{"compound": "HfN (hafnium(III) nitride)", "space_group": "Fm-3m", "system": "Mg substituting for Hf at the cation-centred (111) coherent twin boundary", "method": "r2SCAN", "remark": "not checked against measurements", "segregation energy at the site closest to the fault plane (negative = bound) [eV]": 1.191, "E_seg at the most stable site near the fault, negative for binding [eV]": -0.035, "change in fault energy per 1% of sites, estimated for a dilute random solid solution [mJ/m²]": 18.2}
{"compound": "hydroxylated α-cristobalite SiO2(101) (single silanols, 4.9 OH/nm²)", "system": "reaction O-Ta(NtBu)(NMe2)2* + H2O → O-Ta(NtBu)(NMe2)(OH)* + HNMe2 (co-reactant's ligand exchange; following O-H* + Ta(NtBu)(NMe2)3 → O-Ta(NtBu)(NMe2)2* + HNMe2; the grafted Ta is bonded to one O of the surface), lateral cell size 1.63 nm²", "method": "r2SCAN+rVV10", "highest occupied level of the slab relative to the vacuum level before the reaction [eV]": -5.35, "pre-reaction slab LUMO (vs. vacuum) [eV]": -1.02, "post-reaction HOMO level of the slab relative to E_vac (any gaseous by-product removed) [eV]": -5.73, "slab LUMO energy relative to vacuum after the reaction step (any gaseous product removed) [eV]": -1.17}
{"compound": "fcc Ir Σ5 (310)[001] symmetric tilt grain boundary with Ag segregant", "system": "substitutional solute on the Ir site, 1.07 atoms nm⁻²", "method": "r2SCAN", "minimum Ag-Ir internuclear distance [Å]": 2.77, "Bader-analysis charge state of the silver solute (negative = electrons gained) [e]": 0.27, "extra boundary-normal displacement of the grains compared with the clean boundary (positive = expansion) [Å]": 0.01}
{"compound": "Ge(111) with a single hydrogen atom chemisorbed on each first-layer germanium atom", "system": "etch step (*Ge)3Ge(OH) + H2O(g) → (*Ge)2Ge(OH)2 + *GeH (H2O breaking the Ge-Ge back bond), 1.25 nm² slab model", "method": "r2SCAN+rVV10", "remark": "not checked against measurements", "adsorption energy E_ads before reaction (negative = exothermic) [eV]": -0.40, "relative energy of the product (separated reactants = 0) [eV]": 0.60}
{"compound": "baddeleyite-type hafnium(IV) oxide", "system": "nitrogen on the oxygen site adjacent to strontium on the hafnium site, charge +2, spin 1/2, on the O site with 3 Hf at a mean 2.08 Å, about C1 symmetry, nucleus: O with 1 N at 1.38 Å and 3 Hf at 2.24 to 2.37 Å, 1.38 Å from the atom with the most spin", "method": "r2SCAN on HSE06 geometries", "remark": "in a test radical the isotropic part was over 25% off the all-electron value", "isotropic hyperfine interaction with the oxygen-17 nucleus [MHz]": -21.7, "axial component of the ¹⁷O hyperfine tensor, (A∥ − A_iso)/2 [MHz]": -20.5}
{"compound": "SrTiO3 (strontium titanium trioxide)", "space_group": "Pm-3m", "system": "(100)-oriented surface, cubic perovskite structure, 15.6 Å slab, relaxed in the 1×1 cell, cut between atomic planes 1.95 Å apart, with Sr and O outermost on one side and Ti and O on the other", "method": "r2SCAN", "remark": "in r2SCAN the structure is unstable, or nearly so, even before it's strained; may depend on the slab's thickness; may be a surface state", "ionisation energy of the Sr- and O-terminated surface [eV]": 2.80, "ionisation energy of the Ti- and O-terminated surface [eV]": 5.55}
{"compound": "AlN (aluminium nitride)", "system": "vanadium on the aluminum site, net spin moment: 2 μB for charge 0, 3 μB for charge -1", "method": "DD-r2SCAN + one-dimensional multiphonon theory with HSE06 coupling", "remark": "other routes probably dominate; such values missed their lab check badly, and real capture can be far faster", "direct nonradiative multiphonon electron capture cross section at T = 300 K, initial charge state 0 [cm²]": 3.1e-19}
{"compound": "hydroxyl-terminated bixbyite In2O3(111) with 3.4 bridging OH groups per square nanometer", "system": "reacted Hf(NMe2)4 (turned into C8H25HfN4 (with H from the slab, on In and O)), θ = 0.56 nm⁻²", "method": "r2SCAN on r2SCAN+rVV10 geometries", "remark": "other products may be lower", "adsorbate-induced vacuum level shift relative to the adsorbate-free surface [eV]": 0.09}